With r²SCAN, we obtain for BiTaO4 (space group Pnna) an absolute value of eQV_zz/h at the tantalum nucleus of 426 MHz and a highest ν_NQR(Ta) of 85.2 MHz.
With r²SCAN, we obtain for ZrAgB (space group Cmcm) a C11 of 251 GPa, a C12 of 119 GPa, a C13 of 112 GPa, a C22 of 204 GPa, a C23 of 95.2 GPa and a C33 of 323 GPa.
Calculations on Ba2Mg6Sn3 (space group P-62m) with r²SCAN yield a C11 of 72.4 GPa, a C12 of 23.8 GPa, a C13 of 14.8 GPa, a C33 of 78.8 GPa and a C44 of 26.7 GPa.
With r²SCAN, we obtain for CuGe3As4 (space group Pmn21) a volume per atom of 22.4 Å3/atom.